Simulation summary

Li5Ru4O12 [P2/m]
functional: DFT (r2SCAN)
density: 4.79 g/cm³
cohesive energy: 4.73 eV/atom

Fe3Ni2Sb4 [P42/m]
functional: DFT (r2SCAN)
density: 7.75 g/cm³
cohesive energy: 3.73 eV/atom
states at Fermi level: 0.513 per eV per atom

Cu2Al [I4/mmm]
functional: DFT (r2SCAN)
density: 6.95 g/cm³
energy above competing phases: 11 meV/atom
cohesive energy: 4.02 eV/atom
states at Fermi level: 0.22 per eV per atom

TlSbO4 [C2/c]
functional: DFT (r2SCAN)
density: 8.06 g/cm³
cohesive energy: 3.80 eV/atom

VNi5Ge3 [P63/mcm]
functional: DFT (r2SCAN)
density: 8.68 g/cm³
energy above competing phases: 34 meV/atom
cohesive energy: 4.67 eV/atom
states at Fermi level: 0.49 per eV per atom

CsKAgNbS4 [C2/c]
functional: DFT (r2SCAN)
density: 3.41 g/cm³
energy above competing phases: -2 meV/atom
cohesive energy: 4.03 eV/atom

CdAl2Te4 [Pmn21]
functional: r²SCAN+rVV10
density: 4.99 g/cm³
energy above competing phases: 12 meV/atom
cohesive energy: 3.21 eV/atom
experimental value: CdAl2Te4 (defect chalcopyrite, I-4): density 5.1 g/cm³ (structure assignment uncertain)

kotulskite (PdTe)
functional: DFT (PBEsol)
density: 9.24 g/cm³
energy above competing phases: 2 meV/atom
states at Fermi level: 0.52 per eV per atom
experimental value: density 9.18 g/cm³ (kotulskite, nickeline type)

LiAlP2S6 [C2]
functional: r²SCAN+rVV10
density: 2.44 g/cm³
energy above competing phases: -26 meV/atom
cohesive energy: 3.86 eV/atom

B11C3N10 [P-6m2]
functional: DFT (r2SCAN)
density: 2.16 g/cm³
energy above competing phases: 44 meV/atom
cohesive energy: 6.88 eV/atom

TiO2 [Pbca]
functional: DFT (r2SCAN)
density: 4.67 g/cm³
energy above competing phases: 63 meV/atom
cohesive energy: 6.72 eV/atom
experimental value: TiO2 (orthorhombic): density 4170 kg/m³ (293 K); TiO2 (rutile, P42/mnm): cohesive energy 6.5805 eV per atom (0 K)

NiIr3 [I4/mmm]
functional: DFT (r2SCAN)
density: 19.65 g/cm³
energy above competing phases: 17 meV/atom
cohesive energy: 6.47 eV/atom
states at Fermi level: 0.99 per eV per atom

wurtzite BP [P63mc]
functional: r²SCAN+rVV10
density: 2.98 g/cm³
energy above competing phases: 14 meV/atom
cohesive energy: 5.41 eV/atom
experimental value: BP (cubic, F-43m): density 2.97 g/cm³; BP (zincblende, F-43m): cohesive energy 5.2 eV per atom

Ru8BeGa23 [C2/m]
functional: DFT (r2SCAN)
density: 7.23 g/cm³
energy above competing phases: 42 meV/atom
cohesive energy: 4.09 eV/atom
states at Fermi level: 0.26 per eV per atom

Tl6AgBa14F46 [P-3]
functional: DFT (r2SCAN)
density: 6.05 g/cm³
cohesive energy: 4.62 eV/atom
states at Fermi level: 0.136 per eV per atom

ordered K0.5Li0.5Pt2Al4 [R-3m]
functional: DFT (r2SCAN)
density: 6.73 g/cm³
energy above competing phases: 43 meV/atom
cohesive energy: 4.69 eV/atom
states at Fermi level: 0.34 per eV per atom

CsNbO3 [Fd-3m]
functional: r²SCAN+rVV10
density: 5.72 g/cm³
energy above competing phases: 77 meV/atom
cohesive energy: 5.92 eV/atom

NaTa12Nb4W5TeSe [P4mm]
functional: DFT (r2SCAN)
density: 14.19 g/cm³
energy above competing phases: 55 meV/atom
cohesive energy: 7.12 eV/atom
states at Fermi level: 0.84 per eV per atom

AcNbO4 [P2/c]
functional: DFT (r2SCAN)
density: 7.20 g/cm³
energy above competing phases: 23 meV/atom
cohesive energy: 6.94 eV/atom

TlCO3 [R-3]
functional: r²SCAN+rVV10
density: 6.11 g/cm³
energy above competing phases: -38 meV/atom
cohesive energy: 4.97 eV/atom

Ag2CuPO4 [P1], no spin
functional: DFT (r2SCAN)
density: 6.08 g/cm³
cohesive energy: 4.29 eV/atom

Co2TcO4(OH)3 [P-3]
functional: r²SCAN+U+rVV10
density: 3.52 g/cm³
energy above competing phases: 19 meV/atom

Ba2LaTaO6 [P21/c]
functional: DFT (r2SCAN)
density: 7.08 g/cm³
energy above competing phases: -31 meV/atom
cohesive energy: 6.68 eV/atom

Y2ZrN3 [P63/mmc]
functional: DFT (r2SCAN)
density: 6.30 g/cm³
energy above competing phases: 77 meV/atom
cohesive energy: 6.61 eV/atom
states at Fermi level: 0.19 per eV per atom